Simulation summary

crystal & space group & case & theory & density of states within about 0.2 eV of the Fermi level [states/eV per atom] \\
\hline
monoclinic In$_4$Bi(010) surface & C2/m & 7.0 Å thick film & DFT-r2SCAN & 0.425 \\
tetragonal BaAu$_2$ZnIn(100) surface & I$\bar{4}$m2 & 9.0 Å thick film & vdW-DF-cx & 0.446 \\
tetragonal Pd$_7$ZnSb$_2$As$_2$(100) surface & I4/mmm & 8.0 Å thick film & GAM & 0.429 \\
orthorhombic HfTi$_2$O(100) surface & Cmmm & 9.2 Å thick film & DFT-r2SCAN & 0.769 \\